First-principles data

WHf2S2Se4 [C2] / DFT-LDA / calculated VBM–CBM gap 0.00 eV
monoclinic ordered Sc$_{0.5}$In$_{0.25}$Al$_{0.25}$N [C2/m, #12] / PET-OMat-S (machine-learned potential) / minimum optical phonon frequency ω$_{min}$ at the Γ point (imaginary modes negative) 143.0 cm-1